Q: What does r2SCAN+rVV10 give for Nb2Mo2Cr6CoNi (P2/m)?
A: The formation energy from the elements is 0.2 eV atom⁻¹.

Task: estimate the DFT-PBEsol result for BiInS2 (No. 12).
Answer: formation energy from the elements -0.4 eV atom⁻¹